Computed values

MgCuKCl5 (C2/c)
functional: r2SCAN+U+rVV10
Vzz(K): 1.71 ×10²¹ V/m²
EFG asymmetry parameter η at the K site: 0.24
unsigned quadrupole coupling constant (QCC) of K: 2.49 MHz
maximum potassium nuclear quadrupole resonance (NQR) frequency: 1.26 MHz
Vzz(Cu): -18.2 ×10²¹ V/m²
EFG asymmetry parameter η at the Cu site: 0.02

CuNi3 (Cmmm)
functional: r2SCAN
Re εr at 633 nm wavelength: -13
absorptive part ε2 of the complex permittivity for 633 nm light: 19

TiV3O8 (Cc)
functional: r2SCAN+U shifted to the HSE06 gap
theoretical absorption onset relative to the band gap: 0.45 eV
photon energy at which the direct absorption coefficient reaches 10 μm⁻¹: 2.43 eV
direct absorption coefficient at 589 nm: 0.00 per μm
ideal solar cell efficiency for a 0.5 μm thick absorber with direct absorption only: 12.3 %

MgAu2S4O16 (Fdd2)
functional: r2SCAN
me*[100]: 5.5 m_0
electron effective mass along [001]: 16 m_0

Cd2Ca2KSb3 (Pnma)
functional: r2SCAN+rVV10
mean atoms-in-molecules (AIM) charge on K: 0.75 e
mean atoms-in-molecules (AIM) charge on Ca: 1.43 e
mean atoms-in-molecules (AIM) charge on Cd: 0.14 e
mean atoms-in-molecules (AIM) charge on Sb: -1.29 e

CaZnZr2N4 (Cmcm)
functional: r2SCAN
cell volume per atom: 12.8 A^3/atom

CH8BLiN2O (C2/c)
functional: r2SCAN+rVV10
dE_g/dP: -153 meV/GPa
theoretical band gap volume deformation potential: 1.94 eV
theoretical V(∂Eg^dir/∂V): 2.24 eV
bulk modulus −V(∂P/∂V): 12.7 GPa

PrCuSi (P63/mmc)
functional: r2SCAN
avg. Bader vol. (Pr): 20.8 Å3
avg. Bader vol. (Cu): 17.6 Å3
avg. Bader vol. (Si): 23.8 Å3

ZrSc3P3 (P213)
functional: r2SCAN
cell volume per atom: 17.8 A^3/atom

YZrBi (P4/nmm)
functional: r2SCAN+rVV10
n(Bi 6p) per atom summed over filled states: 3.7
normalized first moment of the occupied Bi 6p projected density of states about EF: -3.35 eV

PtNi (P-6m2)
functional: r2SCAN
Re εr at 633 nm wavelength: -20
absorptive part ε2 of the complex permittivity for 633 nm light: 26

Al2Pt7Sr3 (R-3m)
functional: r2SCAN
formation energy from the elements: -1.03 eV per atom

Mo8W3Ta (Cmmm)
functional: r2SCAN
worst-axis resistivity scaling figure of merit ρ0 × λ: 8.79 ×10⁻¹⁶ Ω m²

Hf2Ti4In2C (Immm)
functional: r2SCAN
Vzz(Hf): -36.5 ×10²¹ V/m²
EFG asymmetry parameter η at the Hf site: 0.11
unsigned quadrupole coupling constant (QCC) of Hf: 2978 MHz
maximum hafnium nuclear quadrupole resonance (NQR) frequency: 637 MHz
Vzz(Ti): -9.26 ×10²¹ V/m²
EFG asymmetry parameter η at the Ti site: 0.17

BiSn2Ag7Mg2 (Cmmm)
functional: r2SCAN
n(Bi 6s) per atom summed over filled states: 1.9
normalized first moment of the occupied Bi 6s projected density of states about EF: -11.10 eV
n(Bi 6p) per atom summed over filled states: 3.7
normalized first moment of the occupied Bi 6p projected density of states about EF: -3.31 eV

Ir5NiLa8 (I-4)
functional: r2SCAN
worst-axis resistivity scaling figure of merit ρ0 × λ: 31.9 ×10⁻¹⁶ Ω m²

Cu2BaS2 (Pnma)
functional: r2SCAN
bulk modulus −V(∂P/∂V): 73.1 GPa

Fe2Cu2Ba3O5Se2 (I4/mmm)
functional: r2SCAN shifted to the HSE06 gap
real part of the refractive index at 589 nm with the electric field perpendicular to c: 2.62
refractive index nc at 589 nm: 2.70

GaEuF6 (Fm-3m)
functional: r2SCAN
formation energy relative to the convex hull: 58 meV per atom
atomization energy per atom: 4.68 eV per atom
D_calc: 4.00 g/cm³

CoGe3 (Cmce)
functional: r2SCAN
plasma energy ħω_p: 3.94 eV
√⟨v_F²⟩: 4.81 ×10⁵ m/s
resistivity–mean free path product (ρλ): 17.0 ×10⁻¹⁶ Ω m²
lowest free-carrier plasma energy: 3.01 eV
Drude plasma energy (maximum over directions): 4.41 eV
ρ × λ (best axis): 14.5 ×10⁻¹⁶ Ω m²

Cd2Ba2O2TeSe (P3m1)
functional: r2SCAN+rVV10
ab-plane hole mass: 0.51 m_0

C12H12BiI3N2 (P-1)
functional: HSE06
theoretical minimum direct band gap: 3.30 eV
theoretical fundamental gap including spin–orbit effects: 2.72 eV
theoretical smallest same-k valence-to-conduction gap with SOC: 2.78 eV

In6AuLa (P4/mmm)
functional: r2SCAN
width of the energy range where the principal components of Re ε differ in sign: 0.00 eV
mean ε2 over 800–2500 nm (interband only, no Drude term): 44

Ni2P5O16 (P2/c)
functional: r2SCAN+U
N(EF): 0.15 per eV per atom

IrYRa2O6 (Fm-3m)
functional: r2SCAN
maximum oxygen nuclear quadrupole resonance (NQR) frequency: 1.38 MHz

Ag2CaSiTe4 (I222)
functional: r2SCAN+rVV10
Re εr at 633 nm wavelength: 13
absorptive part ε2 of the complex permittivity for 633 nm light: 3.4

Rb2RuO4 (rubidium ruthenate(VI)) (Pnma)
functional: r2SCAN
remark: elastically unstable
elastic stiffness C11: 55.7 GPa
elastic stiffness C12: 14.6 GPa
elastic stiffness C13: 16.0 GPa
elastic stiffness C22: 34.8 GPa
elastic stiffness C23: 16.0 GPa
elastic stiffness C33: 40.2 GPa

RbLiNbF6 (P-31c)
functional: r2SCAN
unsigned quadrupole coupling constant (QCC) of Li: 0.013 MHz
maximum lithium nuclear quadrupole resonance (NQR) frequency: 0.007 MHz
Vzz(Nb): -14.3 ×10²¹ V/m²
EFG asymmetry parameter η at the Nb site: 0.00
unsigned quadrupole coupling constant (QCC) of Nb: 111 MHz
maximum niobium nuclear quadrupole resonance (NQR) frequency: 18.5 MHz

CaTh3N4 (Pm-3m)
functional: HSE06
theoretical Eg: 0.00 eV

Cu5SrP3 (Cmcm)
functional: r2SCAN
Re εr at 633 nm wavelength: 6.4
absorptive part ε2 of the complex permittivity for 633 nm light: 9.6

GaN5O14 (C2)
functional: r2SCAN+rVV10
shear modulus: 8.7 GPa
Young modulus: 22.8 GPa
ν: 0.31
D_calc: 2.49 g/cm³
bulk modulus −V(∂P/∂V): 20.0 GPa
universal elastic anisotropy (AU): 0.39

Fe3Cr4Sc2C3 (C2/c)
functional: r2SCAN
n(Sc 3d) per atom summed over filled states: 1.9
normalized first moment of the occupied Sc 3d projected density of states about EF: -2.51 eV
n(Cr 3d) per atom summed over filled states: 5.1
normalized first moment of the occupied Cr 3d projected density of states about EF: -2.57 eV
n(Fe 3d) per atom summed over filled states: 6.7
normalized first moment of the occupied Fe 3d projected density of states about EF: -2.62 eV